{"formula": "orthorhombic PbLu₂S₄", "sg": "Pnma", "xc": "r²SCAN", "principal EFG component Vzz at the Pb site [×10²¹ V/m²]": -6.00, "η of the EFG at Pb": 0.54}
{"formula": "scheelite-type sodium cerium molybdate", "sg": "I4̄", "xc": "r²SCAN+U", "shortest Mo–O bond length [angstrom]": 1.78, "shortest Ce–O bond length [angstrom]": 2.47, "shortest Na–O bond length [angstrom]": 2.51}
{"formula": "triclinic RbLiN₂H₄S₂O₆", "sg": "P1̄", "xc": "r²SCAN", "modulus of rigidity (G) [GPa]": 11.7, "elastic modulus (E) [GPa]": 30.0, "Poisson's ratio": 0.28, "mass per unit volume [g/cm3]": 2.46, "B [GPa]": 21.9, "universal anisotropy index A^U": 0.46}
{"formula": "ZrZn2Ge2", "sg": "Cmcm", "xc": "r²SCAN", "average atomic basin volume of zirconium from Bader analysis [Å3]": 14.5, "average atomic basin volume of zinc from Bader analysis [Å3]": 14.1, "average atomic basin volume of germanium from Bader analysis [Å3]": 20.1}
{"formula": "tetragonal VPd₅P", "sg": "P4/mmm", "xc": "r²SCAN", "ħω_p (intraband, unscreened) [eV]": 3.29, "lowest unscreened intraband plasma energy over electric-field directions [eV]": 3.19, "solar absorptance of an opaque sample [%]": 42, "visible transmittance T_vis at a film thickness of 10 nm [%]": 15, "spectral extent of optical hyperbolicity [eV]": 0.00, "⟨ε2^inter⟩ (800–2500 nm)": 30}
{"formula": "tetragonal Zr₂SnGeTe₂", "sg": "P4̄m2", "xc": "r²SCAN", "ρλ figure of merit along the worst transport axis [×10⁻¹⁶ Ω m²]": 241}
{"formula": "tetragonal YScIn₆", "sg": "P4/mmm", "xc": "r²SCAN", "bulk modulus B0 [GPa]": 62}
{"formula": "orthorhombic Au₃Bi₂Sb", "sg": "Cmcm", "case": "121Sb Mössbauer spectroscopy", "xc": "r²SCAN+rVV10", "isomer shift (IS) at the Sb site relative to InSb [mm/s]": -2.29, "e²qQ for Sb [mm/s]": 1.70, "principal EFG component Vzz at the Sb site [×10²¹ V/m²]": -3.87, "η of the EFG at Sb": 0.38}
{"formula": "tetragonal FeCoPdPt", "sg": "I4̄m2", "xc": "r²SCAN", "electron occupation of the 5d subshell per platinum atom": 9.1, "centroid of the occupied Pt 5d PDOS (EF = 0) [eV]": -3.68}
{"formula": "cubic EuAl₂", "sg": "Fd3̄m", "xc": "r²SCAN", "abs(CQ) for Al [MHz]": 3.69, "highest-frequency Al NQR line [MHz]": 1.11}
{"formula": "tetragonal AgGa₅Te₈", "sg": "P4̄2m", "xc": "r²SCAN+rVV10 shifted to the HSE06 gap", "n(E ⊥ c) at 589 nm": 3.31, "refractive index at 589 nm for light polarized along c": 3.68}
{"formula": "monoclinic Pd₈Al₂Se", "sg": "C2/m", "xc": "r²SCAN", "average atomic basin volume of palladium from Bader analysis [Å3]": 17.5, "average atomic basin volume of aluminum from Bader analysis [Å3]": 5.7, "average atomic basin volume of selenium from Bader analysis [Å3]": 15.9}